## amorphous InGaZnO4 with a low mass density of 5.53 g cm⁻³, In atom (bonded to 5 O; 3.17 Å from the defect) at interstitial H (charge -1; as H on metal; nearest metals Zn at 1.6 Å, Ga at 2.0 Å, Zn at 3.0 Å, Zn at 3.1 Å and In at 3.2 Å)
DFT-r2SCAN results
remark: not checked against measurements; a learned potential made the glass; usually not the lowest form at this charge; without the cell's charged background, about 0.2 eV higher per unit of positive charge; with the core hole its sign may differ
initial-state In 1s binding-energy shift (relative to its element's mean in the defect-free film): -0.25 eV
initial-state In 1s binding-energy shift (relative to the same atom without the defect): -0.11 eV